With r2SCAN, we obtain for Ti4Ir5Cu [P4/mmm, #123] a V_zz(Cu) of 1.90 ×10²¹ V/m², a copper electric field gradient (EFG) asymmetry parameter of 0.00, a size of the Cu NMR quadrupolar coupling C_Q of 10.1 MHz and a highest Cu NQR frequency of 5.05 MHz. Calculations on V6MoGe [Cmmm] with r2SCAN yield a ⟨q_Bader⟩(V) of 0.37 e, a ⟨q_Bader⟩(Mo) of -0.94 e and a ⟨q_Bader⟩(Ge) of -1.25 e. Calculations on AgCoIrF6 [P-31c, #163] with r2SCAN+U yield a 4d-projected electron count per Ag site in the occupied bands of 9.9, a centroid of the occupied Ag 4d PDOS (E_VBM = 0) of -1.38 eV, a 3d-projected electron count per Co site in the occupied bands of 7.1, a centroid of the occupied Co 3d PDOS (E_VBM = 0) of -3.42 eV, a 5d-projected electron count per Ir site in the occupied bands of 7.0 and a centroid of the occupied Ir 5d PDOS (E_VBM = 0) of -1.81 eV. With r2SCAN, we obtain for Y6GaSn2 [P-62m, #189] a product of resistivity and electron mean free path along the least favourable axis of 82.7 ×10⁻¹⁶ Ω m² and a degree of transport spin polarisation of 69 %. With r2SCAN+U, we obtain for MnOF [Imma, #74] a hole effective mass along [100] of 1.2 m0 and a m_h* along b of 29 m0. Calculations on LaZrRh2 [P4/mmm] with r2SCAN yield a σ_abs/V for a small spherical nanoparticle in water at λ = 400–700 nm of 16 μm²/μm³ and a σ_abs/V for a small spherical nanoparticle in water at λ = 700–1350 nm of 5.1 μm²/μm³. Calculations on BaCaSn3 [Cmce] with r2SCAN (remark: metallic, and in good metals electrons carry most of the heat) yield a ratio of bulk modulus to shear modulus of 1.58, a longitudinal elastic wave velocity (v_l) of 3.41 km s⁻¹, a transverse elastic wave velocity v_t of 2.00 km s⁻¹, a Debye velocity of 2.22 km s⁻¹, a Debye temperature θ_D of 205 K and a minimum phonon thermal conductivity of 0.40 W/(m K). With r2SCAN+rVV10, we obtain for lüneburgite (Mg3[BPO4(OH)3]2·6H2O) a heat of formation of -1.80 eV per atom. With r2SCAN+rVV10, we obtain for Ca3Te2Se [P-3m1, #164] a cell volume per atom of 29.8 Å³/atom. Calculations on LaCoBN [P4/nmm] with r2SCAN yield a ⟨q_Bader⟩(La) of 1.73 e, a ⟨q_Bader⟩(Co) of -0.17 e, a ⟨q_Bader⟩(B) of 0.41 e and a ⟨q_Bader⟩(N) of -1.98 e. With r2SCAN, we obtain for NaErS2 [R-3m, #166] an electron band mass of 0.54 m0. Calculations on La2CoGe [P21/m, #11] with r2SCAN yield a real permittivity ε′ at 633 nm of 2.9 and an imaginary relative permittivity (2nk) at 633 nm of 18. With r2SCAN, we obtain for NaNpO2(OH)2 [P212121] a heat of formation of -2.26 eV per atom. Calculations on LiTlPaTe3 [P21/m] with r2SCAN+rVV10 yield a cell volume per atom of 33.8 Å³/atom. Calculations on Ti2PdSi2 [P4/mbm] with r2SCAN yield a real permittivity ε′ at 633 nm of 2.0 and an imaginary relative permittivity (2nk) at 633 nm of 20. Calculations on IrPTe [P21/c, #14] with r2SCAN yield a calculated lowest direct bandgap including spin-orbit interaction of 1.12 eV. Calculations on Mg2Al3 [R-3m, #166] with r2SCAN yield an average Bader volume of Mg of 10.1 Å³ and an average Bader volume of Al of 23.0 Å³. With r2SCAN+U, we obtain for Co2Ti3P6TeO24 [R3, #146] a heat of formation of -2.43 eV per atom. Calculations on La2Ta3Si4 [P21/c, #14] with r2SCAN yield a lightness in the CIE L*a*b* color space of 75, a redness (a*) of 0.00, a b* coordinate in CIELAB colour space of 2 and a chroma C* of 2. With r2SCAN+rVV10, we obtain for Fr3PtH5 [P4/mbm, #127] a cell volume per atom of 23.3 Å³/atom. With r2SCAN, we obtain for LaAg3Ga [Cmcm, #63] a size of the Ga NMR quadrupolar coupling C_Q of 4.51 MHz and a highest Ga NQR frequency of 2.59 MHz. Calculations on Ca2RhIrSi2 [Ibam] with r2SCAN yield a ⟨q_Bader⟩(Ca) of 1.33 e, a ⟨q_Bader⟩(Rh) of -0.96 e, a ⟨q_Bader⟩(Ir) of -1.65 e and a ⟨q_Bader⟩(Si) of -0.02 e. Calculations on Tl3Pu3TiS8 [R-3m, #166] with r2SCAN+rVV10 yield a calculated band-gap energy of 0.20 eV. Calculations on LiCuP3O9 [P-1] with r2SCAN+U yield a Curie–Weiss temperature of 0.58 K.